Simulation summary

r²SCAN+rVV10 predicts that trigonal HfS₂(0001) with a monoclinic Zn₂V₂O₇(021) overlayer has a work of separation per unit area of 0.196 J/m^2, a shortest film–substrate distance of 2.84 Å and a dipole-induced potential shift at the interface of 0.117 eV. r²SCAN+rVV10 predicts that cubic Si(110) with a tetragonal PbTiO₃(100) overlayer has a work of separation per unit area of 1.43 J/m^2, a shortest film–substrate distance of 1.64 Å and a dipole-induced potential shift at the interface of -1.18 eV. r²SCAN+rVV10 predicts that cubic InP(110) with a tetragonal ZnIn₂Te₄(100) overlayer has a work of separation per unit area of 0.453 J/m^2, a shortest film–substrate distance of 2.48 Å and a dipole-induced potential shift at the interface of 0.268 eV. r²SCAN+rVV10 with HSE06 band edges predicts that monoclinic ZrSe₃(001) grown on tetragonal Ba₂ZrS₄(001) has a valence band offset Ev(ZrSe₃) − Ev(Ba₂ZrS₄) of -0.548 eV and a conduction band offset Ec(ZrSe₃) − Ec(Ba₂ZrS₄) of -0.963 eV.